r²SCAN run on Mo3Ta2 in P4/mmm, #123 finished: Fermi-level DOS including spin-orbit effects = 0.46 per eV per atom
r²SCAN run on YPtAl2 in Cmcm finished: Fermi-level DOS including spin-orbit effects = 0.34 per eV per atom, E_coh with spin-orbit coupling = 5.18 eV atom⁻¹
r²SCAN run on MoNb3W2 in Imma, #74 finished: Fermi-level DOS including spin-orbit effects = 0.55 per eV per atom
r²SCAN run on SiTa2Zr in Cmcm, #63 finished: Fermi-level DOS including spin-orbit effects = 0.59 per eV per atom, E_coh with spin-orbit coupling = 6.83 eV atom⁻¹
r²SCAN run on Nb6VW5 in Immm, #71 finished: Fermi-level DOS including spin-orbit effects = 0.69 per eV per atom, E_coh with spin-orbit coupling = 6.74 eV atom⁻¹
r²SCAN run on MnSn in P6/mmm, #191 finished: Fermi-level DOS including spin-orbit effects = 0.41 per eV per atom
r²SCAN run on Bi2GaSc6 in P-62m, #189 finished: Fermi-level DOS including spin-orbit effects = 0.67 per eV per atom
r2SCAN+rVV10 run on Y8AsTe4S3 in R-3m finished: Fermi-level DOS including spin-orbit effects = 0.27 per eV per atom
r2SCAN+U run on FeGeIrO6 in P-31c, #163 finished: Fermi-level DOS including spin-orbit effects = 0.12 per eV per atom
r2SCAN+rVV10 run on BaPu4S8 in C2/m, #12 finished: Fermi-level DOS including spin-orbit effects = 0.81 per eV per atom
r2SCAN+rVV10 run on La3BiN in Pm-3m finished: Fermi-level DOS including spin-orbit effects = 0.79 per eV per atom
r²SCAN run on NiSbS in Pmn21 finished: Fermi-level DOS including spin-orbit effects = 0.46 per eV per atom
r²SCAN run on Au6GaSr in R-3m, #166 finished: Fermi-level DOS including spin-orbit effects = 0.22 per eV per atom
r²SCAN run on TiMnPt6 in P4/mmm finished: Fermi-level DOS including spin-orbit effects = 0.68 per eV per atom, E_coh with spin-orbit coupling = 5.57 eV atom⁻¹
r²SCAN run on La4NiAu3 in Pmm2 finished: Fermi-level DOS including spin-orbit effects = 0.79 per eV per atom
r²SCAN run on Au4BiIn in Cmcm, #63 finished: Fermi-level DOS including spin-orbit effects = 0.32 per eV per atom